- CaAg3F6 [Cmmm], (001) surface: r2SCAN surface formation energy 0.39 J m⁻²
- CdIn3GeN5 [P21], (102) surface: r2SCAN surface formation energy 1.42 J m⁻²
- GaCrO3 [R3c], (11-23) surface: r2SCAN (remark: may be polar) surface formation energy 1.87 J m⁻²
- AgBi5Ta4O18 [Cm], (010) surface: r2SCAN (remark: perhaps lowered by a distortion) surface formation energy 0.95 J m⁻²
- AcI3 [Cmcm], (021) surface: r2SCAN+rVV10 surface formation energy 0.20 J m⁻²
- tetragonal Al<sub>2</sub>BeCo<sub>3</sub> [P4/mmm, tetragonal], (110) surface, treated as non-magnetic: r2SCAN surface formation energy 2.69 J m⁻²
- cubic Cu<sub>4</sub>Ag<sub>12</sub>TeBr<sub>15</sub> [I-43m, cubic], (310) surface: r2SCAN surface formation energy 0.18 J m⁻²
- orthorhombic PtY<sub>2</sub>Si<sub>6</sub> [Cmce, orthorhombic], (112) surface: r2SCAN surface formation energy 1.44 J m⁻²
- defect chalcopyrite Al<sub>2</sub>ZnSe<sub>4</sub>, (101) surface: r2SCAN+rVV10 (remark: may be polar) surface formation energy 0.66 J m⁻²
- GeTa4Te4 [Ibam], (130) surface: r2SCAN+rVV10 surface formation energy 0.17 J m⁻²
- cubic Al<sub>5</sub>Sc<sub>3</sub>O<sub>12</sub> [Ia-3d, cubic], (100) surface: r2SCAN surface formation energy 1.82 J m⁻²
- GaTeBr [Pnnm], (010) surface: r2SCAN+rVV10 surface formation energy 0.12 J m⁻²